amorphous Ge33S50Te17
functional: r²SCAN with HSE06's shift
remark: a learned potential made the glass
refractive index at 1550 nm: 2.464